First-principles data

compound  symmetry  method  remark  relative energy vs. the R32 polymorph [meV per atom]
AlTiO3  R-3  SCAN  doubtful: it includes the strain energy of another functional's geometry  -27.93